At the r²SCAN+rVV10 level, a vacuum-separated Hf0.5Zr0.5O2 (-111) slab containing 6 cation layers and constructed from the monoclinic structure (space group P21/c) (layer-ordered Hf/Zr, no adsorbates, 1 Ca on Hf sites with 1 O vacancy per 44 Å² cell, dopants in the middle layers) (remark: not checked against measurements) shows a solution energy per calcium atom from rock-salt CaO, releasing monoclinic HfO2 of 1.583 eV per Ca and an absolute change in vacuum-level offset upon doping of 0.12 eV.